PBE gives NaLiNb₂S₆ (sodium lithium niobium sulfide) (R3) a density of 3.231 g/cm³, a mean distance to the nearest neighbour of 2.379 Å, a lattice constant a of 6.528 Å, a lattice constant c of 17.05 Å and a mean distance from the S site to its first shell of neighbours of 2.306 Å.